Simulation summary

## CoF4 [#148]
r²SCAN+U results
mass per unit volume: 3.45 g/cc
signed distance to the hull of all other phases (positive above): 25 meV per atom

## La2TeS3 [#28]
r²SCAN+rVV10 results
V/N: 25.0 Å³ per atom

## LuZn2Al2 [#65]
r2SCAN meta-GGA results
calculated Eg: 0.00 eV

## NH3S2Cl2 [#1]
r²SCAN+D4 results
V/N: 17.9 Å³ per atom

## TlInI2 [Amm2]
optB86b-vdW results
total magnetic moment per atom: 0.00 μ_B/atom

## EuB4O7 [#5]
HSE06 hybrid DFT results
electronic band gap at the HSE06 level: 4.79 eV

## FeZr2O5 [Cmcm]
DFT (PBE) results
enthalpy of formation: -2.72 eV atom⁻¹

## BaMgI4 [#14]
HSEsol results
calculated minimum direct band gap: 4.53 eV
mass per unit volume: 4.38 g/cc
signed distance to the hull of all other phases (positive above): 58 meV per atom